Ni3Pt4 (R3), non-spin-polarized
functional: HSE
volume per atom: 13.3 Å³/atom